MgS0.0625Te0.9375/Cd0.625Mg0.375S0.1875Te0.8125 heterojunction, strained to CdTe (001); HSE06 + spin-orbit coupling; CBO (Cd0.625Mg0.375S0.1875Te0.8125 relative to MgS0.0625Te0.9375): -0.800 eV; VBO (MgS0.0625Te0.9375 relative to Cd0.625Mg0.375S0.1875Te0.8125): -0.380 eV; theoretical energy gap of MgS0.0625Te0.9375: 2.81 eV; theoretical energy gap of Cd0.625Mg0.375S0.1875Te0.8125: 1.63 eV